DFT results

[PBE+D3(BJ)] Mg3Zn5O8 in P3m1, P3m1 order with 12% unlike pairs: computed E_gap = 1.20 eV
[PBE+rVV10L] InN₃Sc₂ in P3̄m1, No. 164, ε_biax = +1.6% in the (0001) plane: computed E_gap = 1.09 eV